First-principles data

Q: What does HSEsol give for FeCo2Ni2 in R3m (+1.5% biaxial strain in the (0001) plane, other dimensions held) (remark: doubtful: the cells may be in different spin or electronic states, so their differences needn't come from the stated change)?
A: The net magnetic moment μ is 1.71 μB per atom.

Q: What does PBEsol give for Be3MgGe4P8 in C2, No. 5 ((001)-plane biaxial strain: -2.25%) (remark: doubtful: two programs disagree under PBEsol)?
A: The strain energy is 10.88 meV per atom.

Task: estimate the PET-OMat-S (machine-learned potential) result for In2CuPtLa in P4/nmm, No. 129 (remark: without LO-TO splitting).
Answer: highest-frequency Γ mode without LO–TO splitting 185 cm-1

Q: What does r2SCAN give for PbGe14Si in P3m1, No. 156 (P = 2 GPa)?
A: The atomic volume is 23.0 Å³/atom.

Task: estimate the r2SCAN result for CoOsZrHf in F-43m, No. 216.
Answer: net magnetic moment μ 0.28 μB per atom

Task: estimate the WC result for NiFeSb in P-62m, No. 189 (remark: not the ground state).
Answer: D(E) averaged from about 0.2 eV below to about 0.2 eV above EF 0.901 states/eV per atom, spin polarization near the Fermi level -57.97 % and largest on-site spin moment 2.062 μ_B

Task: estimate the AM05 result for Ni2Co3RuTa2 in Cmmm, No. 65.
Answer: D(E) averaged from about 0.2 eV below to about 0.2 eV above EF 0.777 states/eV per atom, spin polarization near the Fermi level -31.29 % and largest on-site spin moment 0.706 μ_B

Q: What does PBEsol give for Cu4AuCo in Pmmm, No. 47?
A: The formation energy is 0.10 eV atom⁻¹.

Task: estimate the r²SCAN+rVV10 result for VZr2HfN4 in C2, No. 5 (AFM stacking of FM (110) layers).
Answer: net magnetic moment μ 0.00 μB per atom

Task: estimate the r2SCAN result for Rh2ScYbTe2 in P-4m2, No. 115 ((001)-plane biaxial strain: -0.5%).
Answer: strain energy 0.689 meV per atom and direction-averaged in-plane stress σip (positive for tension) -0.948 GPa

Q: What does r2SCAN give for scheelite lutetium vanadate ((110)-plane biaxial strain: -3.6%) (remark: doubtful)?
A: The CBM effective mass is 1.71 m₀.

Task: estimate the MS-B86bl result for CuMgSTe in P4/mmm, No. 123 (P = 3 GPa).
Answer: D(E) averaged from about 0.2 eV below to about 0.2 eV above EF 0.398 states/eV per atom and average Fermi velocity 5.300 10⁵ m/s